First-principles data

With DFT-LDA, we obtain for ordered Cd$_{0.6}$Zn$_{0.4}$S$_{0.2}$Te$_{0.8}$ [No. 8] (remark: doubtful: it includes the strain energy of another functional's geometry) a heat of formation of -0.43 eV/atom.